Calculated properties

When In4Co5Fe (P4/mmm) is calculated with DFT (r2SCAN), the unscreened Drude plasma energy is 4.12 eV, the lowest unscreened intraband plasma energy over electric-field directions is 2.93 eV, the energy of the lowest plasmon mode is 13.28 eV, the solar energy absorption of an opaque layer is 47 %, the luminous transmittance T_lum for a 10 nm thin film is 22 % and the width of the hyperbolic region is 0.00 eV.
When In2Cu2PdNiHf2 (P-4m2) is calculated with DFT (r2SCAN), the 5d-projected local density of states at the Fermi level per eV per hafnium atom is 0.70, the 3d-projected local density of states at the Fermi level per eV per nickel atom is 0.41, the 4d-projected local density of states at the Fermi level per eV per palladium atom is 0.15, the 3d-projected local density of states at the Fermi level per eV per copper atom is 0.12, the 5s-projected local density of states at the Fermi level per eV per indium atom is 0.013 and the 5p-projected local density of states at the Fermi level per eV per indium atom is 0.22.
We ran DFT (r2SCAN) on PdTl2Rb2O6 (C2/m) and found that its energy separation ΔE to the next valence band is 0.04 eV.
When CrAgP2Se6 (C2) is calculated with r2SCAN+rVV10 shifted to the HSE06 gap, the refractive index at 589 nm normal to the ab plane is 2.86, the refractive index along the a axis at 589 nm is 3.72 and the refractive index along the b axis at 589 nm is 3.78.